Calculated properties

crystal & functional & remark & adsorption energy relative to the free atom (negative = bound) [eV] \\
\hline
V adatom on Ir(100) & PBEsol & the same calculation in r2SCAN+rVV10 missed its lab check on metal adatoms & -6.924 \\
isolated Ir adatom on monolayer-H-covered diamond(111), one H bonded to each top C atom & PBEsol & the same calculation in r2SCAN+rVV10 missed its lab check on metal adatoms; it has partly or wholly broken a bond of the surface & -2.828 \\
single Ge_ad on clean Al$_{2}$O$_{3}$(0001) (α phase) & rev-vdW-DF2 & not checked against measurements & -2.093 \\
a single Rh adatom on bare monoclinic HfO2(-111) & HSE06+D3(BJ)//r2SCAN+rVV10 & the same calculation in r2SCAN+rVV10 missed its lab check on metal adatoms; the adatom is metastable, as it's lower once it enters or rearranges the surface & -2.462 \\
lone Pt adatom on TiN(111) with a complete NH adlayer where the next N atoms would sit & RPBE & the same calculation in r2SCAN+rVV10 missed its lab check on metal adatoms; a lower site may have been missed; the adatom is metastable, as it's lower once it enters or rearranges the surface; it has partly or wholly broken a bond of the surface; an idealized termination & -1.380 \\
single Au adatom on uncoated GaAs(110) & r2SCAN+rVV10 & this method missed its lab check on metal adatoms & -2.468 \\
one Cu adatom on the Au(111) surface biaxially compressed by 1.5% & r2SCAN+rVV10 & this method missed its lab check on metal adatoms & -2.973 \\
Sn adatom on Cu(111) & PBEsol & the same calculation in r2SCAN+rVV10 missed its lab check on metal adatoms & -3.710 \\
single Na adatom on uncoated AlN(10$\bar{1}$0) & HSE06+D3(BJ)//r2SCAN+rVV10 & the same calculation in r2SCAN+rVV10 missed its lab check on metal adatoms & -1.452 \\
a single Ag adatom on bare rutile TiO2(110) & PBEsol & the same calculation in r2SCAN+rVV10 missed its lab check on metal adatoms; depends on the slab's thickness & -0.937 \\
a single F adatom on bare TaC(100) & rev-vdW-DF2 & not checked against measurements & -5.479 \\
Hf adatom on Mo(211) & r2SCAN+rVV10 & this method missed its lab check on metal adatoms; the slab's magnetism may be an artefact & -6.876 \\
Rh adatom on single-layer 1T-PtSe$_{2}$ & HSE06+D3(BJ)//r2SCAN+rVV10 & the same calculation in r2SCAN+rVV10 missed its lab check on metal adatoms & -2.517 \\
lone silver adatom on the bare ($\bar{1}$11) facet of monoclinic-phase ZrO$_{2}$ & r2SCAN+rVV10 & this method missed its lab check on metal adatoms & -0.936 \\
lone cobalt atom on platinum (111) carrying 25% of a monolayer of iodine & RPBE & the same calculation in r2SCAN+rVV10 missed its lab check on metal adatoms; the adatom is metastable, as it's lower once it enters or rearranges the surface; the added element's arrangement is assumed & -3.966 \\
isolated W adatom on 2 ML of pseudomorphic Cu on Rh(111) & r2SCAN+rVV10 & this method missed its lab check on metal adatoms; the adatom is metastable, as it's lower once it enters or rearranges the surface; it's partly embedded in the top layer; the program warned about an electronic state; functionals disagree on its spin; the slab's magnetism may be an artefact; the added element's arrangement is assumed & -3.384 \\
isolated Au adatom on monolayer MoS$_{2}$ under 1.5% biaxial tensile strain & PBEsol & the same calculation in r2SCAN+rVV10 missed its lab check on metal adatoms & -1.034 \\
single boron adatom on the bare NiSi(010) surface indexed in the Pnma setting with b as the smallest lattice parameter & rev-vdW-DF2 & not checked against measurements; it lies within the top layers, so is no ordinary adatom; probably depends on the cell's size; the thin slab distorts; the surface is metastable, as it has a lower form & -5.861 \\
W adatom on Zr(0001) & RPBE & the same calculation in r2SCAN+rVV10 missed its lab check on metal adatoms; the program warned about an electronic state; functionals disagree on its spin; the slab's magnetism may be an artefact & -5.094 \\
single In atom adsorbed on bare Ge(100) in the p(2×2) asymmetric-dimer reconstruction & rev-vdW-DF2 & the same calculation in r2SCAN+rVV10 missed its lab check on metal adatoms & -2.444 \\
B adatom on W(211) & r2SCAN+rVV10 & not checked against measurements; the program warned about an electronic state; the slab's magnetism may be an artefact & -6.561 \\
isolated Bi adatom on clean β-Mo$_{2}$N(001) & r2SCAN+rVV10 & this method missed its lab check on metal adatoms; the slab's magnetism may be an artefact & -4.181 \\
single Ta adatom on 3% biaxially tensile-strained Ti(0001) & RPBE & the same calculation in r2SCAN+rVV10 missed its lab check on metal adatoms; functionals disagree on its spin & -5.427 \\
isolated Mg adatom on F-passivated Si(111) with one F per top-layer Si atom & r2SCAN+rVV10 & this method missed its lab check on metal adatoms; an idealized termination & -0.949 \\
single Mo adatom on Ta(110) with Ge in a quarter of its top layer & r2SCAN+rVV10 & this method missed its lab check on metal adatoms; the adatom is metastable, as it's lower once it enters or rearranges the surface; the clean slab's structure differs between functionals; the added element's arrangement is assumed & -4.965 \\
single Al adatom on fully H-passivated 4H-SiC(0001), one H on every outermost Si atom & r2SCAN+rVV10 & this method missed its lab check on metal adatoms; may depend on the cell and k-mesh & -0.305 \\
single Cu adatom on Al(111) with Bi in a quarter of its top layer & PBEsol & the same calculation in r2SCAN+rVV10 missed its lab check on metal adatoms; the adatom is metastable, as it's lower once it enters or rearranges the surface; the adatom is partly embedded, or the surface buckles under it; the added element's arrangement is assumed & -3.379 \\
isolated Co adatom on 2 ML of pseudomorphic Re on Ru(0001) & PBEsol & the same calculation in r2SCAN+rVV10 missed its lab check on metal adatoms; the added element's arrangement is assumed & -4.908 \\
Pt adatom on Mg(0001) & PBEsol & the same calculation in r2SCAN+rVV10 missed its lab check on metal adatoms; the adatom is metastable, as it's lower once it enters or rearranges the surface & -6.133 \\
single Sn adatom on monolayer WSe$_{2}$ & r2SCAN+rVV10 & this method missed its lab check on metal adatoms & -0.982 \\
Cl adatom on single-layer 1T-HfS$_{2}$ & r2SCAN+rVV10 & not checked against measurements & -0.749 \\
single O adatom on uncoated InAs(110) & HSE06+D3(BJ)//r2SCAN+rVV10 & not checked against measurements & -3.844 \\